optB88-vdW gives La2P2SeS [Pnma, no. 62] a computed E_gap of 0.42 eV.
PBEsol predicts that Be2ZnTe3 [Cc, no. 9] has a mean atomic volume of 23.8 Å3/atom.
PET-OMat-S (machine-learned potential) gives a neutral nitrogen vacancy defect (Vac_{N}) (next to 3 Nb and 3 Ta) in Ta3Nb2N5 [P-6m2, no. 187] (relative to the pure elements, supercell of 40 atoms) a defect formation energy of 3.70 eV.
PBEsol+D3(BJ)-ATM predicts that the (010) surface of KNa2P [Pmmn] (6.4 Å film) has an EA of 2.17 eV.
BEEF-vdW gives Ti3RuPd4 [P4/mmm, no. 123] a computed E_gap of 0.00 eV.
r2SCAN+SOC predicts that Cd substituting for Ga in Ba2Pt5Ga4 [Fmmm] (1 in 12) has a DOS near EF (about ±0.4 eV) of 0.362 states/eV per atom.
r²SCAN gives tin at the bismuth position (Sn_{Bi}) (3-fold site) in CaBi2TiO6 [R3, no. 146] (site fraction 1/6) a ΔE_sub of 0.49 eV.
r²SCAN predicts that the (110) surface plane of Sr2RuH6 [Fm-3m, no. 225] (t_film = 8.0 Å) has an EA of 1.89 eV.
optPBE-vdW predicts that the (100) surface plane of Sc5GeTe4 [I4/m, no. 87] (t_film = 9.1 Å) (remark: doubtful: it includes the strain energy of another functional's geometry) has a specific surface energy of 0.87 J/m2.
r²SCAN predicts that the (110) surface of BaScAgS2Se [Cmcm] (11.5 Å film) has an EA of 2.98 eV.
PBEsol predicts that the (110) surface plane of Cs3Au2Br [P4/mmm, no. 123] (t_film = 11.9 Å) has a computed E_gap of 1.88 eV.
rVV10 gives HfZr2TiTe8 [P2/m] a bulk elastic modulus of 31 GPa.
WC predicts that a free-standing 2D crystal of ScI3 (scandium iodide) [R-3, no. 148] (4-layer) has an ionisation energy of 6.22 eV.
mBEEF predicts that CdHg3S4 [P-43m, no. 215] has a formation enthalpy of -0.31 eV per atom.
HSE06 predicts that the (100) surface plane of α-vanadium pentoxide (t_film = 7.1 Å) has an ionisation energy of 9.09 eV.
r²SCAN gives the (110) surface plane of Sc3CoIn2 [P4/mmm, no. 123] (t_film = 9.0 Å) a work function of 3.88 eV.
r2SCAN+rVV10 gives Ti5Ni3 [P4/mmm, no. 123] a mean atomic volume of 14.1 Å3/atom.
r²SCAN predicts that the (110) surface plane of LaCuO3 [Pbcm, no. 57] (t_film = 7.6 Å) has an ionisation energy of 4.39 eV.
BLYP+U+SOC predicts that EuZn2SiGe [Cmcm, no. 63] has a net spin moment of 1.40 μB/atom.
r²SCAN gives the (11-20) surface plane of CaYPd4Al2 [P-6m2, no. 187] (t_film = 6.5 Å) a nearest-neighbor distance averaged over all atoms of 2.629 Å, a slab thickness d between the centres of the outermost atoms of 4.616 Å and a minimum interatomic distance of 2.505 Å.
r2SCAN+D3(BJ) gives iodine at the sulfur position (I_{S}) in LaCu2Bi2S2O4 [C2/m, no. 12] (site fraction 1/8) a DOS near EF (about ±0.4 eV) of 0.273 states/eV per atom.
r²SCAN predicts that Hg3Te2Se [Pm, no. 6] has a mean atomic volume of 33.6 Å3/atom.
SG4 gives LaSb5O12 [R-3m, no. 166] a computed largest gap near EF of 3.208 eV and a computed highest occupied to lowest unoccupied eigenvalue gap of 3.208 eV.
PBEsol+DMFT predicts that copper at the gallium position (Cu_{Ga}) (site 2 of 2) in monoclinic gallium(III) selenide (site fraction 1/12) has a largest long-lived d-shell local moment in the paramagnetic state of 0.006 μB and a largest instantaneous d-shell magnetic moment of 0.235 μB.
MACE-MPA-0 (machine-learned potential) predicts that Ba2SrFeSn2O9 [P3m1, no. 156] has a mean atomic volume of 14.0 Å3/atom.
PBEsol predicts that V8Al3Ga [Immm, no. 71] has a mean atomic volume of 13.7 Å3/atom.
PBEsol gives a (001)-oriented film of ErTiGe (approximately 8 Å thick, with La on the outermost Er sites) a net spin moment of 0.14 μB/atom.
HISS gives the (11-20) surface plane of Cd2Zn3S2Te3 [R3m, no. 160] (t_film = 4.2 Å) an ionisation energy of 6.43 eV.
vdW-DF3-opt1 predicts that Al substituting for Ga (next to 4 Sb) in Ga7P2As2Sb3 [P1] (1 in 14) (remark: doubtful: it includes the strain energy of another functional's geometry) has a ΔE_sub of -0.07 eV.
BLYP gives the (100) surface plane of SrAgZnSi2 [I-4m2, no. 119] (t_film = 8.5 Å) (remark: doubtful: it includes the strain energy of another functional's geometry) a specific surface energy of 0.58 J/m2.
r²SCAN gives La5As2P2Sb [C2/m] a DOS near EF (about ±0.4 eV) of 0.144 states/eV per atom.
PBEsol predicts that the (11-20) surface plane of Be6NiZn [R-3m, no. 166] (t_film = 5.5 Å) has a DOS near EF (about ±0.2 eV) of 0.373 states/eV per atom.